DFT results

Task: estimate the r2SCAN result for Li3PaPu2Se6 in C2/m, No. 12.
Answer: net moment 1.0 μB per atom

Task: estimate the r²SCAN+U result for Sr2MnSnO6 in P4/mmm, No. 123.
Answer: net moment 0.0 μB per atom

Task: estimate the r2SCAN result for Mn5Rh6Ga in Immm, No. 71.
Answer: net moment 0.0 μB per atom

Q: What does r2SCAN give for Li11Nb12O36 in P1, No. 1?
A: The net moment is 0.0 μB per atom.